First-principles data

With transition-state theory on r2SCAN+rVV10, we obtain for the reaction HfCl4 → HfCl3* + Cl* at a full inhibitor layer of aniline (bound by aniline → C6H6N* + ½ H2; 3.9 per nm²), less one molecule per cell, on distorted cubic TaN(100), bare (1.54 nm² slab cell, gas phase at 10 Pa) (remark: not checked against measurements; its electronic state is in doubt; the ideal slab's distortion is peculiar to this cell; with estimated vibrations) a Arrhenius activation energy of the reaction from the adsorbed state (250 °C) of 0.96 eV, a log10 of the prefactor of the reaction from the adsorbed state in s⁻¹ (250 °C) of 13.1, a log10 of the rate constant of the reaction from the adsorbed state in s⁻¹ (250 °C) of 3.9, a log10 of the reverse rate constant in s⁻¹ (250 °C) of 4.1 and a log10 of the forward rate per site in s⁻¹, ignoring the reverse reaction (250 °C) of 3.7.

With transition-state theory on optB88-vdW//r2SCAN+rVV10, we obtain for the reaction HfCp2Me2 → C12H15Hf* + H* (by C-H scission; HfCp2Me2 = bis(cyclopentadienyl)dimethylhafnium) at a full inhibitor layer of trimethoxy(propyl)silane (bound by Si(nPr)(OMe)3 → SiC6H15O3* + ½ H2; 1.9 per nm²), less one molecule per cell, on bare ruthenium(0001) (1.57 nm² slab cell, gas phase at 10 Pa) (remark: not checked against measurements; with estimated vibrations) a Arrhenius activation energy of the reaction from the adsorbed state (250 °C) of 0.42 eV, a log10 of the rate constant of the reaction from the adsorbed state in s⁻¹ (250 °C) of 9.0, a log10 of the reverse rate constant in s⁻¹ (250 °C) of 4.5 and a log10 of the reaction probability per collision (250 °C) of 0.0.

With transition-state theory on optB88-vdW//r2SCAN+rVV10, we obtain for the reaction Mo(CO)6 → Mo(CO)5* + CO* at a full inhibitor layer of iodoethane (bound by EtI → C2H5* + I*; 1.7 per nm²) on bare TiN(100) slab (1.78 nm² slab cell, gas phase at 10 Pa) (remark: not checked against measurements; its electronic state is in doubt; the inhibitors move aside, over an unknown barrier; with estimated vibrations) a Arrhenius activation energy of the reaction from the adsorbed state (250 °C) of 1.02 eV, a log10 of the rate constant of the reaction from the adsorbed state in s⁻¹ (250 °C) of 3.3, a log10 of the reverse rate constant in s⁻¹ (250 °C) of 6.1 and a log10 of the forward rate per site in s⁻¹, ignoring the reverse reaction (250 °C) of 1.4.

Calculations on the reaction Ru(CO)3(chd·H)* + H2 → RuH(CO)3* + chd·H2 on amorphous TiO2 with 4.1 OH per nm², carrying the product of O-H* + Ru(chd)(CO)3 → O-Ru(CO)3(chd·H)* (1.46 nm² slab cell, gas phase at 10 Pa) with transition-state theory on HSE06-D3(BJ)//r2SCAN+rVV10 (remark: not checked against measurements; one patch of a glass that a learned potential made) yield a Arrhenius activation energy of the reaction from the adsorbed state (250 °C) of 0.93 eV, a log10 of the rate constant of the reaction from the adsorbed state in s⁻¹ (250 °C) of 3.2, a log10 of the reverse rate constant in s⁻¹ (250 °C) of 5.8, a Arrhenius activation energy of desorption of the gaseous product (250 °C) of 0.74 eV, a log10 of the rate constant of desorption of the gaseous product in s⁻¹ (250 °C) of 9.7 and a log10 of the reaction probability per collision (250 °C) of -10.2.

Calculations on the reaction O-H* + MoO2Cl2 → O-MoO2Cl* + HCl at a full inhibitor layer of aniline (bound by aniline + OH* → C6H6N* + H2O; 3.6 per nm²) on native cobalt oxide, modelled as wurtzite CoO(0001) with 5.7 bridging OH/nm² (1.40 nm² slab cell, gas phase at 10 Pa) with transition-state theory on rev-vdW-DF2//r2SCAN+rVV10 (remark: not checked against measurements; this method nearly closes the oxide's gap; with estimated vibrations) yield a Arrhenius activation energy of the reaction from the adsorbed state (400 °C) of 0.74 eV, a log10 of the rate constant of the reaction from the adsorbed state in s⁻¹ (400 °C) of 7.7, a log10 of the reverse rate constant in s⁻¹ (400 °C) of 9.0, a Arrhenius activation energy of desorption of the gaseous product (400 °C) of 0.42 eV, a log10 of the rate constant of desorption of the gaseous product in s⁻¹ (400 °C) of 12.5 and a log10 of the reaction probability per collision (400 °C) of 0.0.

Calculations on the reaction MoCl5 → MoCl4* + Cl* at a full inhibitor layer of octylphosphonic acid (bound by OctPO3H2 → PC8H18O3* + ½ H2; 5.4 per nm²) on bare tungsten(110) (1.48 nm² slab cell, gas phase at 10 Pa) with transition-state theory on r2SCAN+rVV10 (remark: not checked against measurements; an inhibitor lifts off the surface, over an unknown barrier; each molecule is taken to wait as the bound ion; from a constrained structure, not a true saddle; includes a rearrangement of the surface; the adsorbed precursor is ionized, so this holds only at about one per cell; the inhibitors move aside, over an unknown barrier; the top may be a constrained point on the way into the layer; with estimated vibrations) yield a Arrhenius activation energy of the reaction from the adsorbed state (400 °C) of 2.19 eV, a log10 of the prefactor of the reaction from the adsorbed state in s⁻¹ (400 °C) of 11.4 and a log10 of the rate constant of the reaction from the adsorbed state in s⁻¹ (400 °C) of -5.0.

Calculations on the reaction Hf(NMe2)4 → HfC8H24N4(H)* (in which the surface's O-H bond parts, with what it took from the surface in brackets; Hf(NMe2)4 = tetrakis(dimethylamido)hafnium) at a full inhibitor layer of isopropanol (bound by iPrOH + OH* → C3H7O* + H2O; 5.0 per nm²), less one molecule per cell, on amorphous HfO2 with 6.7×10¹⁴ OH/cm² (1.19 nm² slab cell, gas phase at 10 Pa) with transition-state theory on r2SCAN+rVV10 (remark: not checked against measurements; one patch of a glass that a learned potential made; with estimated vibrations) yield a Arrhenius activation energy of the reaction from the adsorbed state (250 °C) of 0.96 eV, a log10 of the prefactor of the reaction from the adsorbed state in s⁻¹ (250 °C) of 9.9, a log10 of the rate constant of the reaction from the adsorbed state in s⁻¹ (250 °C) of 0.6 and a log10 of the forward rate per site in s⁻¹, ignoring the reverse reaction (250 °C) of -10.9.

Calculations on the reaction Ru(tmm)(CO)3 → Ru(tmm)(CO)2* + CO (Ru(tmm)(CO)3 = tricarbonyl(trimethylenemethane)ruthenium) on OCH3-functionalized α-cristobalite SiO2(101) (4.9 groups nm⁻²) (1.63 nm² slab cell, gas phase at 10 Pa) with transition-state theory on r2SCAN+rVV10 (remark: this method missed its lab check on sticking probabilities) yield a Arrhenius activation energy of the reaction from the adsorbed state (250 °C) of 1.78 eV, a log10 of the prefactor of the reaction from the adsorbed state in s⁻¹ (250 °C) of 12.9, a log10 of the rate constant of the reaction from the adsorbed state in s⁻¹ (250 °C) of -4.3, a log10 of the reverse rate constant in s⁻¹ (250 °C) of 8.9 and a log10 of the reaction probability per collision (250 °C) of -17.2.

Calculations on the reaction HfCl4 → HfCl3* + Cl* on bare RuO2(110) slab (1.18 nm² slab cell, gas phase at 10 Pa) with transition-state theory on optB88-vdW//r2SCAN+rVV10 (remark: r2SCAN+rVV10 missed its lab check on sticking probabilities; its electronic state is in doubt; r2SCAN+rVV10's magnetism here may be an artefact) yield a Arrhenius activation energy of the reaction from the adsorbed state (250 °C) of 0.08 eV, a log10 of the rate constant of the reaction from the adsorbed state in s⁻¹ (250 °C) of 11.9, a log10 of the reverse rate constant in s⁻¹ (250 °C) of 3.4 and a log10 of the reaction probability per collision (250 °C) of 0.0.

With transition-state theory on optB88-vdW//r2SCAN+rVV10, we obtain for the reaction MoCl4* + H2 → MoHCl3* + HCl on native W oxide modelled as amorphous WO3 at an OH density of 4.1 nm⁻², after the reaction O-H* + MoCl5 → O-MoCl4* + HCl (1.46 nm² slab cell, gas phase at 10 Pa) (remark: not checked against measurements; one patch of a glass that a learned potential made; the precursor's own reaction is doubtful) a Arrhenius activation energy of the reaction from the adsorbed state (250 °C) of 1.04 eV, a log10 of the rate constant of the reaction from the adsorbed state in s⁻¹ (250 °C) of -0.5, a log10 of the reverse rate constant in s⁻¹ (250 °C) of 11.6 and a log10 of the reaction probability per collision (250 °C) of -12.4.

With transition-state theory on rev-vdW-DF2//r2SCAN+rVV10, we obtain for the reaction Ru(acac)3 → Ru(acac)2* + acac* (Ru(acac)3 = tris(acetylacetonato)ruthenium) on bare copper(111) (1.48 nm² slab cell, gas phase at 10 Pa) (remark: this method missed its lab check on sticking probabilities; a lower, reacted state exists; the saddle may be that of another motion) a Arrhenius activation energy of the reaction from the adsorbed state (250 °C) of 0.44 eV, a log10 of the rate constant of the reaction from the adsorbed state in s⁻¹ (250 °C) of 8.4, a log10 of the reverse rate constant in s⁻¹ (250 °C) of 3.8 and a log10 of the forward rate per site in s⁻¹, ignoring the reverse reaction (250 °C) of -3.7.

With transition-state theory on HSE06-D3(BJ)//r2SCAN+rVV10, we obtain for the reaction O-H* + MoCl5 → O-MoCl4* + HCl on Si(100)(2×1) saturated with one OH/H pair per dimer (all OH on one side of the row) (1.18 nm² slab cell, gas phase at 10 Pa) (remark: r2SCAN+rVV10 missed its lab check on sticking probabilities; a lower, reacted state exists; includes a surface proton's move; other bonds change too) a Arrhenius activation energy of the reaction from the adsorbed state (250 °C) of 0.76 eV and a log10 of the rate constant of the reaction from the adsorbed state in s⁻¹ (250 °C) of 7.3.

With transition-state theory on HSE06-D3(BJ)//r2SCAN+rVV10, we obtain for the reaction Mo(PhEt)(PhEt·H)* + H2 → MoH(PhEt)* + PhEt·H2 on β-Si3N4(0001) with 6.0 OH and 6.0 NH per nm², carrying the product of O-H* + Mo(PhEt)2 → O-Mo(PhEt)(PhEt·H)* (1.50 nm² slab cell, gas phase at 10 Pa) (remark: not checked against measurements; a higher saddle may lie on the way; a lower path may exist; the reference surface relaxed to a lower form; the slab has a lower form; the surface rearranged as it relaxed; with estimated vibrations) a Arrhenius activation energy of the reaction from the adsorbed state (250 °C) of 1.02 eV, a log10 of the rate constant of the reaction from the adsorbed state in s⁻¹ (250 °C) of 1.2, a log10 of the reverse rate constant in s⁻¹ (250 °C) of 9.8 and a log10 of the reaction probability per collision (250 °C) of -11.5.

With transition-state theory on r2SCAN+rVV10, we obtain for the reaction Ru(acac)2(CO)2 → C12H13O6Ru* + H* (by C-H scission; Ru(acac)2(CO)2 = bis(acetylacetonato)dicarbonylruthenium) on bare molybdenum(110) (1.54 nm² slab cell, gas phase at 10 Pa) (remark: this method missed its lab check on sticking probabilities; a lower path may exist; the adsorbed molecule has a nearly broken bond; with estimated vibrations) a Arrhenius activation energy of the reaction from the adsorbed state (250 °C) of 0.46 eV, a log10 of the prefactor of the reaction from the adsorbed state in s⁻¹ (250 °C) of 11.9 and a log10 of the rate constant of the reaction from the adsorbed state in s⁻¹ (250 °C) of 7.5.

Calculations on the reaction WF5* + H2 → WHF4* + HF on Cu2O(100) bearing 5.6 bridging OH per nm², as a model of copper's native oxide, with the product of WF6 reacting at O-H* to give O-WF5* and HF (1.43 nm² slab cell, gas phase at 10 Pa) with transition-state theory on optB88-vdW//r2SCAN+rVV10 (remark: not checked against measurements; the path was followed in a higher electronic state) yield a Arrhenius activation energy of the reaction from the adsorbed state (250 °C) of 1.64 eV, a log10 of the rate constant of the reaction from the adsorbed state in s⁻¹ (250 °C) of -5.7, a log10 of the reverse rate constant in s⁻¹ (250 °C) of 9.1, a Arrhenius activation energy of desorption of the gaseous product (250 °C) of 0.43 eV, a log10 of the rate constant of desorption of the gaseous product in s⁻¹ (250 °C) of 11.0 and a log10 of the reaction probability per collision (250 °C) of -18.6.

Calculations on the reaction Ru(EtCp)2 → Ru(EtCp)* + EtCp* (Ru(EtCp)2 = bis(ethylcyclopentadienyl)ruthenium) at a full inhibitor layer of butylphosphonic acid (bound by BuPO3H2 → PC4H10O3* + ½ H2; 5.4 per nm²) on bare cobalt(0001) (1.47 nm² slab cell, gas phase at 10 Pa) with transition-state theory on optB88-vdW//r2SCAN+rVV10 (remark: not checked against measurements; a surface atom is drawn up, over an unknown barrier; from a constrained structure, not a true saddle; the top may be a constrained point on the way into the layer; with estimated vibrations) yield a Arrhenius activation energy of the reaction from the adsorbed state (250 °C) of 4.83 eV, a log10 of the rate constant of the reaction from the adsorbed state in s⁻¹ (250 °C) of -33.4 and a log10 of the reaction probability per collision (250 °C) of -46.3.

With transition-state theory on optB88-vdW//r2SCAN+rVV10, we obtain for the reaction Ru(EtCp)2 → C14H17Ru* + H* (by C-H scission; Ru(EtCp)2 = bis(ethylcyclopentadienyl)ruthenium) at a full inhibitor layer of bis(dimethylamino)dimethylsilane (bound by SiMe2(NMe2)2 + H* → SiC4H12N* + C2H7N; 2.0 per nm²), less one molecule per cell, on amorphous MoO3 with 4.1 OH per nm² (a model of molybdenum's native oxide) (1.46 nm² cell, gas at 10 Pa) (remark: not checked against measurements; from a constrained structure, not a true saddle; one patch of a glass that a learned potential made; the adsorbed precursor is ionized, so this holds only at about one per cell; with estimated vibrations) a Arrhenius activation energy of the reaction from the adsorbed state (250 °C) of 1.42 eV, a log10 of the rate constant of the reaction from the adsorbed state in s⁻¹ (250 °C) of -0.1 and a log10 of the forward rate per site in s⁻¹, ignoring the reverse reaction (250 °C) of -2.7.

Calculations on the reaction Ru(acac)(CO)2* + H2 → RuH(CO)2* + Hacac on hydroxylated monoclinic ZrO2(-111), with 4.5 bridging OH per nm², carrying the product of Ru(acac)2(CO)2 → Ru(acac)(CO)2* + acac* (1.33 nm² slab cell, gas phase at 10 Pa) with transition-state theory on rev-vdW-DF2//r2SCAN+rVV10 (remark: not checked against measurements; a higher saddle may lie on the way; the precursor's own reaction is doubtful) yield a Arrhenius activation energy of the reaction from the adsorbed state (250 °C) of 1.33 eV, a log10 of the rate constant of the reaction from the adsorbed state in s⁻¹ (250 °C) of -2.5, a log10 of the reverse rate constant in s⁻¹ (250 °C) of 12.8 and a log10 of the reaction probability per collision (250 °C) of -15.2.

Calculations on the reaction O-H* + Hf(OtBu)4 → O-Hf(OtBu)3* + tBuOH (Hf(OtBu)4 = tetrakis(tert-butoxo)hafnium) on amorphous InGaZnO4 with 6.9×10¹⁴ OH/cm² (2.33 nm² slab cell, gas phase at 10 Pa) with transition-state theory on ωB97M-V//r2SCAN+rVV10 (remark: r2SCAN+rVV10 missed its lab check on sticking probabilities; includes a rearrangement of the surface; one patch of a glass that a learned potential made; the adsorbed molecule has a nearly broken bond; the slab has a lower form) yield a Arrhenius activation energy of the reaction from the adsorbed state (250 °C) of 0.25 eV and a log10 of the rate constant of the reaction from the adsorbed state in s⁻¹ (250 °C) of 9.3.

With transition-state theory on r2SCAN+rVV10, we obtain for the reaction Ru(EtCp)2 → C14H17Ru* + H* (by C-H scission; Ru(EtCp)2 = bis(ethylcyclopentadienyl)ruthenium) at a full inhibitor layer of aniline (bound by aniline → C6H6N* + H*; 2.7 per nm²) on pristine NiSi(010) in the Pnma setting, where b is the smallest lattice parameter (1.13 nm² slab cell, gas phase at 10 Pa) (remark: not checked against measurements; from a constrained structure, not a true saddle; the slab has a lower form; the top may be a constrained point on the way into the layer; with estimated vibrations) a Arrhenius activation energy of the reaction from the adsorbed state (250 °C) of 1.62 eV, a log10 of the prefactor of the reaction from the adsorbed state in s⁻¹ (250 °C) of 13.0, a log10 of the rate constant of the reaction from the adsorbed state in s⁻¹ (250 °C) of -2.6, a log10 of the reverse rate constant in s⁻¹ (250 °C) of -2.9 and a log10 of the reaction probability per collision (250 °C) of -12.5.

Calculations on the reaction O-H* + MoO2Cl2 → O-MoO2Cl* + HCl at a full inhibitor layer of butylsilane (bound by SiH3(nBu) + H* → SiC4H11* + H2; 2.7 per nm²), less one molecule per cell, on amorphous Al2O3 with 7.2 OH per nm² (1.11 nm² cell, gas at 10 Pa) with transition-state theory on optB88-vdW//r2SCAN+rVV10 (remark: not checked against measurements; a higher saddle may lie on the way; an unconfirmed saddle; one patch of a glass that a learned potential made; the slab has a lower form; with estimated vibrations) yield a Arrhenius activation energy of the reaction from the adsorbed state (400 °C) of 0.40 eV, a log10 of the rate constant of the reaction from the adsorbed state in s⁻¹ (400 °C) of 10.3, a log10 of the reverse rate constant in s⁻¹ (400 °C) of 11.2 and a log10 of the reaction probability per collision (400 °C) of -2.6.

With transition-state theory on rev-vdW-DF2//r2SCAN+rVV10, we obtain for the reaction MoCl5 → MoCl4* + Cl* on bare β-Mo2N(001) (1.44 nm² slab cell, gas phase at 10 Pa) (remark: this method missed its lab check on sticking probabilities; its electronic state is in doubt; r2SCAN+rVV10's magnetism here may be an artefact; the slab has a lower form) a Arrhenius activation energy of the reaction from the adsorbed state (250 °C) of 0.32 eV, a log10 of the rate constant of the reaction from the adsorbed state in s⁻¹ (250 °C) of 9.9, a log10 of the reverse rate constant in s⁻¹ (250 °C) of 5.1 and a log10 of the reaction probability per collision (250 °C) of 0.0.

With transition-state theory on rev-vdW-DF2//r2SCAN+rVV10, we obtain for the reaction O-H* + MoCl5 → O-MoCl4* + HCl on amorphous Si2N2O with surface coverages of 1.7 nm⁻² for NH2, 3.4 nm⁻² for OH and 3.4 nm⁻² for NH (1.18 nm² slab cell, gas phase at 10 Pa) (remark: this method missed its lab check on sticking probabilities; includes a surface proton's move; its edge-sharing tetrahedra may be unusually reactive; one patch of a glass that a learned potential made; the products lie above the transition state; the saddle may be that of another motion; the slab has a lower form) a Arrhenius activation energy of the reaction from the adsorbed state (250 °C) of 0.49 eV and a log10 of the rate constant of the reaction from the adsorbed state in s⁻¹ (250 °C) of 9.5.

Calculations on the reaction Ge-H* + GeCl4 → Ge-Cl* + GeHCl3 on Si0.5Ge0.5(100)-(2×1):H (1 H per dimer atom) (1.22 nm² slab cell, gas phase at 10 Pa) with transition-state theory on HSE06-D3(BJ)//r2SCAN+rVV10 (remark: r2SCAN+rVV10 missed its lab check on sticking probabilities; a lower path may exist; one random arrangement of the alloy) yield a Arrhenius activation energy of the reaction from the adsorbed state (250 °C) of 1.18 eV, a log10 of the rate constant of the reaction from the adsorbed state in s⁻¹ (250 °C) of 1.0, a log10 of the reverse rate constant in s⁻¹ (250 °C) of -1.3 and a log10 of the reaction probability per collision (250 °C) of -10.8.

With transition-state theory on optB88-vdW//r2SCAN+rVV10, we obtain for the reaction Hf(NMe2)4 → C8H23HfN4* + H* (by C-H scission; Hf(NMe2)4 = tetrakis(dimethylamido)hafnium) on bare rhodium(111) (0.99 nm² slab cell, gas phase at 10 Pa) (remark: r2SCAN+rVV10 missed its lab check on sticking probabilities; crowded by its periodic images; its electronic state is in doubt; r2SCAN+rVV10's magnetism here may be an artefact) a Arrhenius activation energy of the reaction from the adsorbed state (250 °C) of 0.42 eV, a log10 of the rate constant of the reaction from the adsorbed state in s⁻¹ (250 °C) of 8.9, a log10 of the reverse rate constant in s⁻¹ (250 °C) of 5.9 and a log10 of the reaction probability per collision (250 °C) of 0.0.

Calculations on the reaction [C4H9O3P]H* + MoCl5 → [C4H9O3P]MoCl4* + HCl at a full inhibitor layer of butylphosphonic acid (bound by BuPO3H2 → PC4H10O3* + ½ H2; 4.8 per nm²) on bare platinum(111) (1.67 nm² slab cell, gas phase at 10 Pa) with transition-state theory on r2SCAN+rVV10 (remark: not checked against measurements; from a constrained structure, not a true saddle; the products lie above the transition state; with estimated vibrations) yield a Arrhenius activation energy of the reaction from the adsorbed state (400 °C) of 0.66 eV, a log10 of the prefactor of the reaction from the adsorbed state in s⁻¹ (400 °C) of 13.2, a log10 of the rate constant of the reaction from the adsorbed state in s⁻¹ (400 °C) of 8.3 and a log10 of the reaction probability per collision (400 °C) of -5.7.